DFT results

- NbMo2ReS8 [P-6m2], -0.8% biaxial strain in the (0001) plane: PBE+D3(BJ) density of states N(E) averaged over approximately EF ± 0.4 eV 0.399 states/eV per atom, near-EF spin polarization 8.85 %, E_strain 1.879 meV per atom, mean biaxial stress (tension positive) -1.785 GPa